| Formula | Symmetry | System | Functional | Result | measured |
|---|---|---|---|---|---|
| Sr4Sn3VO12 | P2_1/c | - | r²SCAN+U | density 6.15 g/cm³; energy above competing phases 22 meV/atom | - |
| Ti2Mn3Si | P6_3/mmc | no spin | r²SCAN | density 6.37 g/cm³; cohesive energy 4.25 eV/atom; states at Fermi level 0.91 per eV per atom | - |
| K2NiP2 | Cmcm | - | GGA-PBE | density 2.63 g/cm³; energy above competing phases -33 meV/atom; cohesive energy 3.18 eV/atom | - |
| KScTe4 | P4/nbm | - | r²SCAN | density 5.06 g/cm³; energy above competing phases 34 meV/atom; cohesive energy 3.28 eV/atom | - |
| BaCo2O4 | I-4 | - | r²SCAN+U | density 4.78 g/cm³; states at Fermi level 0.09 per eV per atom | - |
| zinc hydroxide | P2_1 | - | r²SCAN+rVV10 | density 3.94 g/cm³; energy above competing phases 29 meV/atom; cohesive energy 3.69 eV/atom | Zn(OH)2 (orthorhombic, P212121): density 3.053 g/cm³ (298 K) |
| gallium niobate | C2/m | - | GGA-PBE | density 4.89 g/cm³; energy above competing phases -8 meV/atom; cohesive energy 6.01 eV/atom | - |
| FeCoSi | Pnma | - | r²SCAN | density 7.16 g/cm³; energy above competing phases 193 meV/atom; cohesive energy 4.88 eV/atom; states at Fermi level 0.47 per eV per atom | - |